Calculated properties

compound & symmetry & case & theory & remark & result \\
\hline
cubic Sc3GaO & Pm-3m, no. 221 & fixed Sc3FeO cell & r2SCAN & - & average nearest-neighbor distance 2.356 Å; average Ga-site bond length (12 nearest neighbors) 3.077 Å \\
trigonal Ba3Hf2TiO9 & P-3m1, no. 164 & - & PBEsol & - & CBM effective mass 0.65 m0 \\
MgCd3S4 & P3m1 & +3% uniaxial strain along [0001] & LDA & - & E(ε) − E(0) 4.376 meV per atom; stress along the uniaxial loading direction (positive for tension) 2.139 GPa \\
tetragonal SnCdS2 & P4/mmm, no. 123 & - & r²SCAN+rVV10 & - & D(E) averaged from about 0.2 eV below to about 0.2 eV above EF 0.160 states/eV per atom; average Fermi velocity 7.067 10⁵ m/s \\
tetragonal BaAu2P4 & I4/mmm, no. 139 & - & MACE-MPA-0 (machine-learned potential) & - & isotropic shear modulus μ (Hill approximation) 11.70 GPa; E_Hill 33.31 GPa; stiffness matrix element C11 102.5 GPa; stiffness matrix element C12 57.15 GPa; stiffness matrix element C13 66.71 GPa; stiffness matrix element C33 76.97 GPa \\
rhombohedral V4Mo & R-3m, no. 166 & - & PBEsol & - & bulk modulus B0 213 GPa \\
tetragonal ScSbSe & P4/nmm, no. 129 & - & HISS+SOC & without LO-TO splitting & highest-frequency Γ mode without LO–TO splitting 242 cm⁻¹ \\
tetragonal CdBeSSe & P-4m2, no. 115 & - & r2SCAN & - & calculated minimum direct band gap 2.217 eV \\
Rb4ZnP2 & R-3m & - & HSE06 & - & Debye temperature from elastic constants 157.0 K \\
orthorhombic Al3As2Sb & Pmn2_1, no. 31 & - & PBEsol & without LO-TO splitting & highest-frequency Γ mode without LO–TO splitting 367 cm⁻¹ \\
LiBeAs & P4/nmm & - & MS-B86bl & - & calculated band-gap energy 1.15 eV \\
trigonal PbCdSSe & P3m1, no. 156 & fixed PbHgSSe cell & GLLB-SC & - & calculated band-gap energy 2.38 eV \\
cubic MgHfAg2 & Fm-3m, no. 225 & - & LDA & - & lowest optical phonon frequency at Γ (imaginary shown as negative) 101.6 cm⁻¹ \\
A15 Mo3Sn & Pm-3n & -3% biaxial strain in the (001) plane & r²SCAN+D3(BJ) & - & D(E) averaged from about 0.2 eV below to about 0.2 eV above EF 0.543 states/eV per atom; E(ε) − E(0) 49.20 meV per atom; ⟨σ∥⟩ (tension positive) -17.00 GPa \\
trigonal InAl5As3P3 & P3m1, no. 156 & -3% (0001) biaxial strain, out-of-plane dimension fixed & LDA & - & calculated band-gap energy 0.22 eV \\
tetragonal MgWRh2 & P4/mmm, no. 123 & (100) plane strained biaxially by +3% & r²SCAN+SOC & doubtful & average Fermi velocity 5.023 10⁵ m/s; E(ε) − E(0) 25.02 meV per atom \\